Computed values

When a Zn atom (bonded to 5 O; 3.59 Å from the defect) at interstitial H (charge -1; as H on metal; nearest metals In at 1.9 Å, In at 2.0 Å, In at 2.9 Å, Zn at 3.1 Å and Zn at 3.4 Å) in amorphous In-Zn oxide (In:Zn = 5:1) is calculated with HSE06 on r²SCAN geometries (remark: such values missed their lab check; a learned potential made the glass; usually not the lowest form at this charge), the QCC C_Q for Zn-67 is 11.7 MHz.
When a sodium atom occupying a magnesium lattice site neighboring a sodium atom occupying a magnesium lattice site in rock-salt magnesium oxide (charge -1, spin 1/2, about C2v symmetry, nucleus: Mg with 6 O at 2.09 to 2.11 Å, 3.43 Å from the atom with the most spin, mean of 2 alike) is calculated with DFT-HSE06 (remark: HSE06, which gave the structure, may spread the hole too far; the isotropic part lacks core polarization), the ²⁵Mg A-tensor eigenvalue closest to zero is 0.37 MHz, the ²⁵Mg A-tensor eigenvalue ranked second by absolute value is 0.65 MHz and the largest-magnitude principal value of the ²⁵Mg hyperfine tensor is 0.72 MHz.
We ran HSE06-D3(BJ)//r²SCAN+rVV10 on a neutral Sb atom on Si's site in H-covered Si(001)-2×1 (2.36 nm² cell) (remark: a state is metallic, and so sensitive to the k-mesh; its electronic state is in doubt; its k-points omit Γ, so the gap may be too wide) and found that its theoretical slab gap with surface states, Sb in the topmost atomic layer is 0.05 eV, its theoretical gap of the thin slab with its surface states (with Sb in the third atomic layer (between the dimer rows)) is 0.08 eV, its theoretical gap of the thin slab with its surface states (with Sb in the third atomic layer (under a dimer row)) is 0.08 eV, its theoretical gap of the thin slab with its surface states (with Sb in the fourth atomic layer (between the dimer rows)) is 0.05 eV, its theoretical gap of the thin slab with its surface states (with Sb in the fourth atomic layer (under a dimer row)) is 0.05 eV and its theoretical slab band gap including surface states, with Sb in the sixth atomic layer is 0.05 eV.
When gaseous SiMeEt (name: ethyl(methyl)silicon) is calculated with binary-encounter-Bethe (BEB) theory on G0W0 levels//ωB97X-D3(BJ) (remark: this method missed its lab check), the peak value of the total electron ionisation cross-section Q<sub>ion</sub> is 13.5 Å².
When the reaction Si-O + HBr → Si-Br + H-O of one molecule with one Si-O bond in SiO<sub>2</sub> (amorphous, Si:OH = 6:1, model formula Si<sub>36</sub>O<sub>75</sub>H<sub>6</sub>) (at one 1.63 Å bond picked for a low transition state, with the attacked Si bonded to 4 O, and the leaving O to 2 Si at an angle of 136° to the bond) is calculated with r²SCAN+rVV10 (remark: barely checked against measurements; the glass is a bond-switching model; probably about 0.2 eV too low, to judge by coupled cluster on molecules), the ΔE‡ (relative to the separated gas molecule and glass) is 0.67 eV and the reaction barrier measured from the molecule's most stable state beside the bond is 0.92 eV.
We ran DFT-r2SCAN on a magnesium atom occupying a hafnium lattice site neighboring a zirconium atom occupying a hafnium lattice site in monoclinic hafnia (P2<sub>1</sub>/c) (charge -2) (remark: such values missed their lab check, which had only other elements) and found that its initial-state Hf 4f core-level shift ΔE<sub>B</sub> with respect to the perfect crystal for the atom at 3.0 Å from the defect centre is -0.56 eV.
When an interstitial H atom near the interface of an Al<sub>2</sub>O<sub>3</sub> layer on Si(001) (0.8 Å into the amorphous Al2O3 from interface 2, the lower (001) face of Si against Al2O3, bonded to 1 O at charge +1, bonded to 1 Si at charge -1) is calculated with DFT-HSE06 (remark: one site in one model; the defect moves or rebonds away from this site; its depth differs with its charge; this method missed its lab check), the effective correlation energy U_eff at charge state 0 is -2.13 eV.
We ran LAK with a full core hole on r²SCAN geometries on an O atom (neighbours Ga at 1.87 Å (which has 4 O), Ga at 2.04 Å (6 O), In at 2.08 Å (5 O)) in amorphous phase of In-Ga-Zn-O with 1:4:1 cation stoichiometry (defect-free, quenched sample 2, 1 eV broadening, energy scale calibrated to ZnO's measured peak) (remark: not checked against measurements; a learned potential made the glass) and found that its O K-edge XANES peak height (absolute cross section, peak 1 of 3) is 1.15 Mb, its O K-edge absorption cross section at the 2nd of 3 peaks is 0.63 Mb and its O K-edge XANES intensity at the top of peak 3 of 3 (as a cross section) is 0.43 Mb.
When substitutional Mg_Hf defect at the (010) 180° domain wall of Pca2_1 HfO<sub>2</sub> (with the tetragonal pattern kept and the polar layers in register, charge -2, defect at (0, 0, 0) of the non-polar parent's cell, one defect per 53 Å² of wall) is calculated with r²SCAN+rVV10 (remark: not checked against measurements; uncorrected for its images' field, which can attract the wall), the defect binding energy at the domain wall, where positive values favour binding is 0.044 eV and the magnitude of the energy change of the defect from one domain to the other is 0.001 eV.
We ran optB88-vdW//rev-vdW-DF2 on the reaction SiCl<sub>4</sub>* → SiCl<sub>3</sub>* + Cl* on Si-terminated tetragonal MoSi<sub>2</sub>(112) precovered with 1.8 C<sub>6</sub>H<sub>6</sub> per nm² (1.65 nm² cell) (remark: the same calculation in rev-vdW-DF2 missed its lab check on clean surfaces' barriers; the clean surface's cell may differ in width) and found that its transition-state destabilisation relative to the clean surface, both energies referenced to the gas (positive = less stable) is -0.41 eV.
We ran r²SCAN+rVV10 on Sb 5-mer on clean Ge(100) reconstructed p(2×2) with buckled dimers (lowest heaped or upright form) and found that its shortest Sb-Sb bond length in the cluster is 2.81 Å, its distance to the nearest surface Ge atom is 2.63 Å, its q<sub>B</sub>(cluster) is 0.10 e, its Σm_Hirshfeld over the cluster atoms (spin only) is 0.8 μB and its adhesion energy relative to the free cluster frozen in its supported geometry (positive = bound) is 6.38 eV.
When a palladium atom occupying a gallium lattice site in CuAu-type In<sub>0.5</sub>Ga<sub>0.5</sub>As (an ordered alloy, in its lowest form at each charge) is calculated with DFT-HSE06 (remark: the spin is unsure; a charge isn't stable at this strain; not checked against measurements), the CTL (+1/0) referenced to the valence band edge, -2% in-plane biaxial strain on (001) is -0.005 eV, the CTL (+1/0) referenced to the valence band edge, +2% in-plane biaxial strain on (001) is -0.005 eV and the CTL (+1/0) from the valence band edge at -1% strain, uniaxial loading along [100] of the tetragonal unit cell, most favourable orientation is -0.004 eV.